Calculated properties

Compound	Symmetry	System	experiment	Method	E<sub>vac</sub> − E<sub>CBM</sub> [eV]
Ga<sub>2</sub>InP<sub>2</sub>As(010) slab	Imm2, No. 44	12.0 Å film	-	DFT (r2SCAN)	4.35
HfTiO<sub>4</sub>(001) slab	P2/c, No. 13	10.1 Å film	-	DFT (PBEsol)	3.80
SnSi(100) slab	Pmma, No. 51	4.3 Å film, hydrogen-capped	-	DFT-LDA	3.83
HfO2	Pca21	(010) surface, 10.1 Å film	HfO2 (phase not stated): electron affinity = 2.5 eV	DFT-LDA	4.01